Simulation summary

Compound, System, Theory, Remark, Result
low-density amorphous InGaZnO4 (4.75 g/cm³), "O atom (neighbours Ga at 1.83 Å (which has 3 O), In at 2.06 Å (6 O), In at 2.13 Å (5 O); 2.73 Å from the defect) at an O vacancy holding two H (charge 0; as two H on metals; the missing O was bonded to 1 In, 1 Ga and 1 Zn; nearest metals Ga at 2.0 Å, Zn at 2.2 Å, In at 2.2 Å, Ga at 3.0 Å and Zn at 3.7 Å)", LAK on r2SCAN geometries, such values missed their lab check; a learned potential made the glass, ¹⁷O C_Q 4.35 MHz; quadrupolar asymmetry 0.46
N on O's site in amorphous In2O3, "at an O site originally bonded to In at 2.10 Å, In at 2.18 Å, In at 2.21 Å, In at 2.22 Å", HSE06, "a learned potential made the glass; not checked against measurements, and a related check on crystals missed; one site in one model", charge-state transition level (+1/−1) referenced to the VBM 1.82 eV